Within r²SCAN, Ag5ScF8 [I-4] is found to have a shear modulus G of 7.5 GPa, a Young's modulus of 22.0 GPa, a Poisson ratio of 0.46, a density ρ of 6.77 g cm⁻³, a bulk modulus −V(∂P/∂V) of 81.2 GPa and a Ranganathan–Ostoja-Starzewski anisotropy index of 1.8.
Mg2Ni2Sn [C2/c] was studied in r²SCAN, where its formation energy from the elements equals -0.18 eV per atom.
Within r2SCAN+rVV10, Rb3La2PaS6 [C2/m] is found to have a computed band gap E_g of 0.00 eV.
CsKMoBr6 [P312] was studied in r2SCAN+U+rVV10, where its minimum molybdenum–bromine bond distance d_min equals 2.56 Å, its minimum potassium–bromine bond distance d_min equals 3.25 Å and its minimum cesium–bromine bond distance d_min equals 3.53 Å.
Within r²SCAN, La2MgGe6 [C2/m] is found to have an electronic density of states at the Fermi level N(E_F) of 0.19 per eV per atom.
Y4RhIn3 [P4/mmm] was studied in r²SCAN, where its partial DOS of Y 4d states at E_F per eV and Y atom equals 0.51, its partial DOS of Rh 4d states at E_F per eV and Rh atom equals 0.70, its partial DOS of In 5s states at E_F per eV and In atom equals 0.039 and its partial DOS of In 5p states at E_F per eV and In atom equals 0.26.
Within r²SCAN, Sr4IrPd [C2/c] is found to have an electronic density of states at the Fermi level N(E_F) of 0.50 per eV per atom.
Within r2SCAN+U, CrTa2O5N [P21] is found to have a compression modulus of 227 GPa.